According to DFT-r2SCAN, SrMg3Rh2 (P6/mmm) has a width of hyperbolic range of 0.00 eV and a mean interband ε2 from 800 to 2500 nm of 28.
At the DFT-r2SCAN level, NbVGa2 (P4/mmm) shows a width of hyperbolic range of 0.00 eV and a mean interband ε2 from 800 to 2500 nm of 46.
According to DFT-r2SCAN, Cu5GaP (P4/mmm) has a width of hyperbolic range of 0.00 eV and a mean interband ε2 from 800 to 2500 nm of 28.
According to DFT-r2SCAN, GeLaPt (#109) has a width of hyperbolic range of 0.00 eV and a mean interband ε2 from 800 to 2500 nm of 34.
According to DFT-r2SCAN, Ag3AlZn3 (#176) has a width of hyperbolic range of 0.00 eV and a mean interband ε2 from 800 to 2500 nm of 17.
According to DFT-r2SCAN, Mo6Nb2Ti (#2) has a width of hyperbolic range of 0.00 eV and a mean interband ε2 from 800 to 2500 nm of 51.
According to DFT-r2SCAN, TiNiPdAu (I-4m2) has a width of hyperbolic range of 0.00 eV and a mean interband ε2 from 800 to 2500 nm of 19.
At the DFT-r2SCAN level, NiAs-type rhodium monotelluride shows a width of hyperbolic range of 0.00 eV and a mean interband ε2 from 800 to 2500 nm of 30.
According to DFT-r2SCAN, Na2PdAuIn4 (Amm2) has a width of hyperbolic range of 0.00 eV and a mean interband ε2 from 800 to 2500 nm of 38.
At the DFT-r2SCAN level, GaIr4Zn5 (#12) shows a width of hyperbolic range of 0.00 eV and a mean interband ε2 from 800 to 2500 nm of 39.
At the r2SCAN+rVV10 level, SbSe3Sn (#160) shows a width of hyperbolic range of 0.00 eV and a mean interband ε2 from 800 to 2500 nm of 13.
At the DFT-r2SCAN level, Y3InO (I4/mmm) shows a width of hyperbolic range of 0.00 eV and a mean interband ε2 from 800 to 2500 nm of 29.